With GGA-PBEsol, we obtain for orthorhombic TiHfSiGe (space group Pmm2) an electronic density of states near the Fermi level (within about 0.2 eV) of 0.519 states/eV per atom.
With GGA-PBEsol, we obtain for orthorhombic palladium nickel germanide (PdNiGe2) (space group Pmn2_1) (under biaxial strain of +1.2% in the (001) plane) an electronic density of states near the Fermi level (within about 0.2 eV) of 0.282 states/eV per atom, an E(ε) − E(0) of 2.474 meV atom⁻¹ and an average in-plane stress (tensile positive) of 2.194 GPa.
Calculations on HgInGaSe4 (space group Aem2) with PET-OMat-S (machine-learned potential) yield a formation enthalpy of -0.46 eV/atom.
With PBE+D3(BJ), we obtain for monoclinic Bi2Sb2Se3Te3 (space group Pm) (under biaxial strain of -0.5% in the (001) plane) an average volume per atom of 30.0 Å3/atom.